Within optB88-vdW//rev-vdW-DF2, the reaction CHCHCCH* → CHCHC* + CH* on Rh(211) (remark: not checked against measurements) is found to have a reaction energy relative to isolated adsorbed species, without coadsorbate interactions of -0.54 eV.
The reaction Hf(OtBu)4 → C16H35HfO4* + H* (by C-H scission; Hf(OtBu)4 = tetrakis(tert-butoxo)hafnium) at a full inhibitor layer of bis(dimethylamino)dimethylsilane (bound by SiMe2(NMe2)2 → SiC4H12N* + C2H6N*; 1.3 per nm²), less one molecule per cell, on bare W(110) (1.48 nm² cell) was studied in rev-vdW-DF2//r²SCAN+rVV10 (remark: not checked against measurements), where its saddle-point energy relative to the isolated reactants equals 0.09 eV, its shift of the transition-state energy by the inhibitor, inhibited less uninhibited surface, each at its best site equals 2.32 eV and its reaction energy to the adsorbed products, relative to the separated reactants equals -1.19 eV.
Within PBEsol ΔSCF on r²SCAN+rVV10 geometries, a C atom (in CO; bonded to O, and to Ir of the surface; one of 2 alike) of reacted CoCp(CO)2 (split into C5H5Co (on Ir) and 2 × CO (on Ir)) on bare (111)-oriented iridium surface (adsorbed at a surface density of 0.98 × 10¹⁴ per cm²) (remark: not checked against measurements; other products may be lower) is found to have a ΔBE(C 1s) vs. C bonded to O and Co in CpCo(CO)2(g), adsorbate-free work function added of -1.02 eV.
Within scalar-relativistic ωB97M-V, an isolated pair of neutral Mn and I atoms (lowest electronic state found, relative to the separate atoms) (remark: not checked against measurements) is found to have a V(r = 1.3 Å) of 48.83 eV, a V(r = 1.4 Å) of 31.86 eV, a V(r = 1.5 Å) of 20.50 eV, a V(r = 1.6 Å) of 12.87 eV, a V(r = 1.8 Å) of 4.226 eV and a V(r = 2 Å) of 0.320 eV.
Within HSE06 on r²SCAN geometries, a Zn atom (bonded to 4 O; 3.72 Å from the defect) at interstitial H (charge +1; as a hydroxyl; nearest metals Zn at 2.4 Å, Zn at 2.4 Å, In at 2.7 Å, In at 2.8 Å and In at 2.8 Å) in In-Ga-Zn oxide (amorphous, 2:1:3 metal atomic ratio) (remark: such values missed their lab check; a learned potential made the glass) is found to have a ⁶⁷Zn quadrupolar coupling constant C_Q of -21.0 MHz.
Within PBEsol, pseudomorphic Co/Fe(110) (remark: the same calculation in r2SCAN+rVV10 missed its lab check on wetting; a layer relaxed to another structure in this method) is found to have a formation energy per atom of monolayer 2 relative to the unstrained bulk metal of 0.10 eV and a formation energy per atom of monolayer 3 relative to the unstrained bulk metal of 0.08 eV.
Within r2SCAN, the fcc Cu Σ13 (431)[-111] symmetric tilt grain boundary containing Al (X_Cu substitutional at the GB, distance to GB plane 2.4 Å, one X atom per 0.98 nm²) (remark: this method missed its lab check) is found to have a solute binding energy relative to a substitutional site in bulk Cu, negative if bound of -0.03 eV.
Within r2SCAN, an N dangling bond (backed by two Si and one Ga) near the interface of Si3N4 on the polar faces of GaN (1.1 Å inside the a-Si3N4 layer, measured from interface 1 with the Ga-face (0001) of GaN) (remark: one site in one model; shallow levels aren't counted) is found to have a q(E_F = E_VBM), GaN of 1 e and a q (E_F at GaN CBM) of -1 e.
Within DD-RSH-CAM, the Cl_{i} defect in zircon-type hafnium silicate (remark: a lower state may be missing; this method missed its lab check) is found to have a (0/+) thermodynamic transition level above the valence band edge of 3.58 eV, a (0/+) thermodynamic transition level below the conduction band edge of 5.29 eV, a (−/0) thermodynamic transition level above the valence band edge of 3.85 eV and a (−/0) thermodynamic transition level below the conduction band edge of 5.01 eV.
Li2AgSn in F-43m was studied in r2SCAN (remark: not checked against measurements), where its λ_ep equals 0.359, its λ_tr equals 0.350 and its Allen-Dynes logarithmic average phonon frequency equals 13.3 meV.
Within DD-RSH-CAM, Cu on Hf's site in HfZrO4 in P21 (an ordered alloy) (remark: less sure for a partly filled d or f shell; this method missed its lab check) is found to have a (2−/+) thermodynamic transition level above the valence band edge of 1.84 eV, a (2−/+) thermodynamic transition level below the conduction band edge of 4.90 eV, a (3−/2−) thermodynamic transition level above the valence band edge of 5.41 eV and a (3−/2−) thermodynamic transition level below the conduction band edge of 1.33 eV.
Within RPBE on r²SCAN geometries, substitutional Mn on the Ni sublattice at an anti-phase boundary on (110) in nickel monoaluminide in Pm-3m (displacement vector 1/2[1-11], after lateral displacement from the ideal structure) (remark: not checked against measurements) is found to have an E_seg at the site nearest the fault plane, negative for binding of -0.152 eV.